rev-vdW-DF2 gives an ordered monolayer of the phosphonic acid C11H23O3P (R-PO(OH)2 → RPO3H* + H*, R = undec-10-enyl, H* on a surface anion) on bare rutile TiO₂(110) (remark: not checked against measurements; sensitive to the slab's thickness; a small difference, which magnifies errors; at one density or more, protons moved, so the layer isn't quite the equation's product) a ΔE per added molecule (2.61 → 3.49 molecules/nm², ΔE < 0 favorable) of -2.4 eV.
BEEF-vdW on rev-vdW-DF2 geometries predicts that an ordered monolayer of the alcohol C12H26O (R-OH → RO* + ½ H2, R = dodecyl) on bare Rh(111) (remark: not checked against measurements; a small difference, which magnifies errors) has a ΔE per added molecule (4.02 → 4.60 molecules/nm², ΔE < 0 favorable) of -0.2 eV and a ΔE per added molecule (4.60 → 5.36 molecules/nm², ΔE < 0 favorable) of -1.2 eV.
rev-vdW-DF2 predicts that an ordered monolayer of the phosphonic acid C18H39O3P (R-PO(OH)2 → RPO3H* + H*, R = octadecyl, H* on a surface anion) on bare tetragonal SrTiO3(001), TiO2-ended (remark: not checked against measurements; a small difference, which magnifies errors) has a ΔE per added molecule (2.20 → 3.30 molecules/nm², ΔE < 0 favorable) of -5.1 eV and a ΔE per added molecule (3.30 → 4.95 molecules/nm², ΔE < 0 favorable) of -2.4 eV.
r2SCAN+rVV10 on rev-vdW-DF2 geometries gives an ordered monolayer of the thiol C12H23F3S (R-SH → RS* + ½ H2, R = 12,12,12-trifluorododecyl) on bare Ta(110) (remark: not checked against measurements; a small difference, which magnifies errors) a ΔE per added molecule (3.26 → 3.72 molecules/nm², ΔE < 0 favorable) of -3.0 eV and a ΔE per added molecule (3.72 → 4.35 molecules/nm², ΔE < 0 favorable) of -3.7 eV.
r2SCAN+rVV10 on rev-vdW-DF2 geometries gives an ordered monolayer of the alcohol C10H5F17O (R-OH → RO* + ½ H2, R = 1H,1H,2H,2H-perfluorodecyl) on pristine Mo(110) (remark: not checked against measurements; a small difference, which magnifies errors) a ΔE per added molecule (2.38 → 2.86 molecules/nm², ΔE < 0 favorable) of -3.0 eV and a ΔE per added molecule (2.86 → 3.58 molecules/nm², ΔE < 0 favorable) of -2.7 eV.
optB88-vdW on rev-vdW-DF2 geometries predicts that an ordered monolayer of the thiol C6HF5S (R-SH → RS* + H*, R = pentafluorophenyl, H* on a surface anion) on bare wurtzite ZnO(101̄0) (remark: not checked against measurements; a small difference, which magnifies errors) has a ΔE per added molecule (2.39 → 2.98 molecules/nm², ΔE < 0 favorable) of -2.6 eV and a ΔE per added molecule (2.98 → 3.98 molecules/nm², ΔE < 0 favorable) of -2.1 eV.
r2SCAN+rVV10 on rev-vdW-DF2 geometries predicts that an ordered monolayer of the alkyne C8H6 (R-C≡CH → RCC* + ½ H2, R = phenyl) on pristine Ir(111) (remark: not checked against measurements; a thicker slab probably binds a little more strongly; a small difference, which magnifies errors) has a ΔE per added molecule (3.93 → 4.49 molecules/nm², ΔE < 0 favorable) of -1.6 eV and a ΔE per added molecule (4.49 → 5.24 molecules/nm², ΔE < 0 favorable) of -1.1 eV.
BEEF-vdW on rev-vdW-DF2 geometries predicts that an ordered monolayer of the carboxylic acid C8H8O2 (R-COOH → RCOO* + ½ H2, R = benzyl) on bare Pt(111) (remark: not checked against measurements; a small difference, which magnifies errors) has a ΔE per added molecule (3.75 → 4.28 molecules/nm², ΔE < 0 favorable) of 2.4 eV and a ΔE per added molecule (4.28 → 5.00 molecules/nm², ΔE < 0 favorable) of 0.4 eV.